TiSi2 (111) (Fddd) covered by ScGe (010)
functional: r2SCAN+rVV10
interfacial work of separation: 1.84 J m-2
minimum interfacial distance: 2.42 Å
contact potential V_c: -1.70 eV

Zn3P2 (001) covered by NbPd3 (001)
functional: r2SCAN+rVV10
remark: this method failed a lab check: work of separation
interfacial work of separation: 2.78 J m-2

Fm-3m NbC(100) on Fm-3m Au(100), fit 3
functional: r2SCAN+rVV10
interfacial work of separation: 1.85 J m-2
minimum interfacial distance: 2.33 Å
contact potential V_c: -1.48 eV

P4/mcc NbTe4(110) on Fm-3m Au(110)
functional: r2SCAN+rVV10
interfacial work of separation: 0.862 J m-2
minimum interfacial distance: 2.65 Å
contact potential V_c: -1.09 eV

Ta (110)/orthorhombic perovskite-structured NaTaO3 (120) interface
functional: r2SCAN+rVV10
remark: this method failed a lab check: a work of adhesion's change between two substrates
interfacial work of separation: 1.97 J m-2
W_ad (capped at 2γ_metal): 1.97 J m-2
Young–Dupré contact angle: 108 deg

Pt (111)/rock salt-structured LiCl (001) interface
functional: r2SCAN+rVV10
remark: this method failed a lab check: a work of adhesion's change between two substrates
interfacial work of separation: 0.520 J m-2
W_ad (capped at 2γ_metal): 0.524 J m-2
Young–Dupré contact angle: 139 deg

Cu (111) covered by Ti5Al2C3 (0001)
functional: r2SCAN+rVV10
interfacial work of separation: 4.18 J m-2
minimum interfacial distance: 2.45 Å
contact potential V_c: -0.0884 eV

R-3m Bi2GeTe4(0001) on R-3m YOF(0001)
functional: r2SCAN+rVV10
interfacial work of separation: 0.232 J m-2
minimum interfacial distance: 3.19 Å
interface dipole: -0.0553 eV

TiO2 (110) (P4_2/mnm) covered by AlInAs2 (100) [zincblende (110)]
functional: r2SCAN+rVV10
interfacial work of separation: 0.699 J m-2
minimum interfacial distance: 1.79 Å
interface dipole: -0.331 eV

cubic ZnS (100) covered by Ca2Sn (001)
functional: r2SCAN+rVV10
interfacial work of separation: 1.68 J m-2
minimum interfacial distance: 2.58 Å
interface dipole: -2.87 eV

IrO2 (110) covered by RhSi (110), lattice match 2
functional: r2SCAN+rVV10
interfacial work of separation: 2.65 J m-2
minimum interfacial distance: 1.68 Å
contact potential V_c: -0.957 eV

AlInN2 (100) [wurtzite (11-20)] covered by CuAu3 (110)
functional: r2SCAN+rVV10
remark: this method failed a lab check: work of separation
interfacial work of separation: 2.18 J m-2

P4/mmm TiAl(001) on Fm-3m ScSe(100)
functional: r2SCAN+rVV10
interfacial work of separation: 2.80 J m-2
minimum interfacial distance: 2.77 Å
contact potential V_c: 1.61 eV

InP (110) covered by BaMgF4 (010)
functional: r2SCAN+rVV10
interfacial work of separation: 0.688 J m-2
minimum interfacial distance: 2.33 Å
interface dipole: -1.06 eV

InGaN2 (110) [wurtzite (10-10)] covered by YCuO2 (10-10)
functional: r2SCAN+rVV10
interfacial work of separation: 1.36 J m-2
minimum interfacial distance: 1.85 Å
interface dipole: 0.145 eV

K3Bi (10-10) covered by RbLaO2 (0001)
functional: r2SCAN+rVV10
interfacial work of separation: 0.543 J m-2
minimum interfacial distance: 2.61 Å
interface dipole: -1.50 eV

Pnma TaVO5(010) on P63/mmc MoTe2(0001)
functional: r2SCAN+rVV10
interfacial work of separation: 0.240 J m-2
minimum interfacial distance: 3.14 Å
interface dipole: 1.28 eV

rhombohedral GeTe (11-20) covered by Si2CN4 (100)
functional: r2SCAN+rVV10
interfacial work of separation: 0.629 J m-2
minimum interfacial distance: 1.91 Å
interface dipole: 0.957 eV

KGa3 (112) covered by SrNb4O6 (001)
functional: r2SCAN+rVV10
remark: this method failed a lab check: work of separation
interfacial work of separation: 1.17 J m-2

RuAl (110)/Zr-terminated orthorhombic perovskite-structured SrZrO3 (101) interface
functional: r2SCAN+rVV10
remark: this method failed a lab check: a work of adhesion's change between two substrates
interfacial work of separation: 1.66 J m-2
W_ad (capped at 2γ_metal): 1.66 J m-2
Young–Dupré contact angle: 113 deg

Re (0001)/monoclinic tungsten trioxide-structured WO3 (010) interface
functional: r2SCAN+rVV10
remark: this method failed a lab check: a work of adhesion's change between two substrates
interfacial work of separation: 1.24 J m-2
W_ad (capped at 2γ_metal): 1.24 J m-2
Young–Dupré contact angle: 128 deg

WC (11-20) covered by SrPd2 (111)
functional: r2SCAN+rVV10
interfacial work of separation: 2.99 J m-2
minimum interfacial distance: 2.05 Å
contact potential V_c: -2.00 eV

Ru (0001) covered by RuB2 (100)
functional: r2SCAN+rVV10
interfacial work of separation: 4.60 J m-2
minimum interfacial distance: 2.10 Å
contact potential V_c: 0.0265 eV

P63/mmc CuS(0001) on Fd-3m TiW(100) [bcc (100)]
functional: r2SCAN+rVV10
interfacial work of separation: 5.37 J m-2
minimum interfacial distance: 2.38 Å
contact potential V_c: -0.108 eV